Ni2CuGa3 (P-3m1, No. 164), with the lattice vectors of Ni2CuAl3 | mBEEF | DOS near E_F (about ±0.2 eV): 0.276 states/eV per atom
NbZr2C (Cmcm, No. 63), biaxially strained by +3% in the (010) plane | HSE06 | DOS near E_F (about ±0.2 eV): 0.728 states/eV per atom | strain energy per atom: 25.39 meV/atom | mean biaxial stress (tension positive): 7.639 GPa
NbMo (Fd-3m, No. 227) | LAK | DOS near E_F (about ±0.2 eV): 0.706 states/eV per atom | ⟨v_F⟩: 6.926 10⁵ m/s
MgYAlGe2 (P3m1, No. 156) | HSE03 | DOS near E_F (about ±0.2 eV): 0.122 states/eV per atom
Ti5CuAl4 (P4/mmm) | LDA | DOS near E_F (about ±0.2 eV): 0.867 states/eV per atom
MnRhPtSn (F-43m) | HSE06 | DOS near E_F (about ±0.2 eV): 0.508 states/eV per atom | spin polarization near E_F: -41.42 % | maximum local spin moment: 4.390 μB
Mg3RuNi2In3 (P-62m) | HSE06 | DOS near E_F (about ±0.2 eV): 0.364 states/eV per atom
Ta2NbC2Si (I4mm, No. 107) | HSE06 | DOS near E_F (about ±0.2 eV): 0.152 states/eV per atom | polycrystalline shear modulus in the Voigt-Reuss-Hill approximation: 127.4 GPa | VRH-averaged elastic modulus E: 320.2 GPa | elastic stiffness constant C11: 455.3 GPa | elastic stiffness constant C12: 185.0 GPa | elastic stiffness constant C13: 89.59 GPa
PbGe2Si5 (R3m, No. 160) | r²SCAN | DOS near E_F (about ±0.2 eV): 0.090 states/eV per atom
Hf2MoSiC4 (P3m1, No. 156), uniaxial [1-100] strain of +1.5% | r²SCAN | DOS near E_F (about ±0.2 eV): 0.277 states/eV per atom | strain energy per atom: 1.859 meV/atom | stress along the uniaxial loading direction (positive for tension): 2.902 GPa
TaVSi2As2 (P4mm, No. 99) | vdW-DF3-opt1 | DOS near E_F (about ±0.2 eV): 0.268 states/eV per atom
Ag (Fm-3m) | r²SCAN | DOS near E_F (about ±0.2 eV): 0.257 states/eV per atom | ⟨v_F⟩: 14.73 10⁵ m/s | intraband plasma frequency ω_p (isotropic average): 9.341 eV | orientationally averaged ρλ figure of merit: 8.483 10⁻¹⁶ Ω m²; vs measured: plasma energy 9.2 eV (Drude fit with constant interband permittivity)
TiMo2 (Cmmm, No. 65) | r²SCAN | DOS near E_F (about ±0.2 eV): 1.094 states/eV per atom
CuHf2P3 (P-4m2, No. 115) | WC | DOS near E_F (about ±0.2 eV): 0.343 states/eV per atom
ScAgCuSi (F-43m, No. 216) | HSE06 | DOS near E_F (about ±0.2 eV): 0.249 states/eV per atom | ⟨v_F⟩: 8.936 10⁵ m/s
Ba2MoZnN (P4/mmm) | PBEsol+SOC | DOS near E_F (about ±0.2 eV): 0.885 states/eV per atom | maximum local spin moment: 1.233 μB | magnitude of the largest atomic orbital magnetic moment: 0.037 μB